formula & symmetry & method & E_f [eV/atom] \\
\hline
cesium lanthanum zinc telluride (CsLaZnTe3) & Cmcm & DFT-r2SCAN & -1.38 \\